DFT results

hybrid DFT (HSE06) predicts that an interstitial H defect in the near-interface region of an Al$_2$O$_3$/4H-SiC(0001) stack (2.5 Å into the 4H-SiC from interface 2, the C face, (000-1), of 4H-SiC against Al2O3, bonded to 1 C + 1 Si at charge +1, bonded to 1 C at charge -1) (remark: one site in one model; this method missed its lab check; includes rebonding) has a ΔQ (+1/-1) of 6.1 amu^½ Å. hybrid DFT (HSE06) gives a Ni substitutional on B in cubic BAs (net magnetization 3 μB (q = 0), 2 μB (q = -1)) a ΔQ (0/-1) of 2.02 amu^½ Å and a maximum displacement of any atom between the q = 0 and q = -1 geometries of 0.14 Å. hybrid DFT (HSE06) predicts that a pair made of a Ga vacancy and a Ca substitutional on Ga in beta-Ga$_2$O$_3$ (space group C2/m) (Ga sites: CN = 4 to O, d$_{avg}$ = 1.84 Å, and CN = 6 to O, d$_{avg}$ = 2.00 Å, M = 0 μB (q = -2), 1 μB (q = -3), metastable at q = -2) (remark: one charge is never the lowest (negative U); may be a broken-symmetry spin state; the pair isn't bound at some charges; an unsure charge correction) has a ΔQ (-2/-3) of 2.45 amu^½ Å and a maximum displacement of any atom between the q = -2 and q = -3 geometries of 0.14 Å. hybrid DFT (HSE06) gives O_i point defect near the interface of a-Al$_2$O$_3$ on a-InGaZnO$_4$ (1.5 Å into the amorphous InGaZnO4 from interface 2, bonded to 1 In + 2 O at charge +2, bonded to 1 Al + 1 Ga + 1 In + 1 Zn at charge -2) (remark: one site in one model; includes a wider rearrangement of the stack; not converged with the cell's size; its depth differs with its charge; this method missed its lab check; includes rebonding) a ΔQ (+1/-2) of 21.0 amu^½ Å. HISS predicts that a pair made of an O vacancy and an Y substitutional on Zr in ordered Hf$_{0.5}$Zr$_{0.5}$O$_2$ (space group Pc) (O site, CN = 1 Hf + 2 Zr, ⟨d⟩ = 2.11 Å, M = 0 μB (q = +1) and 1 μB (q = 0)) has a ΔQ (+1/0) of 3.10 amu^½ Å and a maximum displacement of any atom between the q = +1 and q = 0 geometries of 0.24 Å. hybrid DFT (HSE06) gives interstitial H in the near-interface region of the Al$_2$O$_3$/As-terminated GaAs(001) system (8.8 Å into the GaAs from interface 1, the upper As-terminated (001) face of GaAs against Al2O3, bonded to 1 As + 1 Ga at charge +1, bonded to 1 Ga at charge -1) (remark: one site in one model; a metastable level; this method missed its lab check; includes rebonding) a ΔQ (0/-1) of 9.5 amu^½ Å. hybrid DFT (HSE06) gives a pair made of H in an interstitial position and a Si vacancy in β-Si$_3$N$_4$ (space group P6$_3$/m) (net magnetization 1 μB (q = 0), 0 μB (q = -1)) a ΔQ (0/-1) of 1.03 amu^½ Å and a maximum displacement of any atom between the q = 0 and q = -1 geometries of 0.11 Å. DFT (r2SCAN) predicts that a Sb substitutional on Zr in monoclinic ZrO$_2$ (net magnetization 0 μB (q = +1), 1 μB (q = 0)) (remark: one charge is never the lowest (negative U)) has a ΔQ (+1/0) of 2.28 amu^½ Å and a maximum displacement of any atom between the q = +1 and q = 0 geometries of 0.26 Å. DFT (r2SCAN) predicts that Ag on Zn's site next to a vacancy of O in wurtzite ZnO (space group P63mc) (net spin 1 μB at charge 0 and 0 μB at charge -1) (remark: one charge is never the lowest (negative U)) has a ΔQ (0/-1) of 3.11 amu^½ Å and a maximum displacement of any atom between the q = 0 and q = -1 geometries of 0.20 Å. DD-r2SCAN gives a pair made of H in an interstitial position and a Ga substitutional on Al in alpha-Al$_2$O$_3$ (net magnetization 1 μB (q = 0), 0 μB (q = -1)) (remark: one charge is never the lowest (negative U)) a ΔQ (0/-1) of 3.06 amu^½ Å and a maximum displacement of any atom between the q = 0 and q = -1 geometries of 0.29 Å. hybrid DFT (HSE06) gives interstitial O near the interface of amorphous ZrO2 on amorphous Al2O3 (0.2 Å into the amorphous Al2O3 from interface 2, bonded to 1 Al + 1 O + 2 Zr at charge 0, bonded to 1 Al + 2 Zr at charge -2) (remark: one site in one model; a metastable level; this method missed its lab check; includes rebonding) a ΔQ (0/-1) of 4.9 amu^½ Å. DD-r2SCAN predicts that a Hf substitutional on La in A-La$_2$O$_3$ (overall spin moment 1 μB when the defect charge is 0, 0 μB when it is -1, metastable arrangement when it is 0) (remark: one charge is never the lowest (negative U)) has a ΔQ (0/-1) of 2.49 amu^½ Å and a maximum displacement of any atom between the q = 0 and q = -1 geometries of 0.09 Å.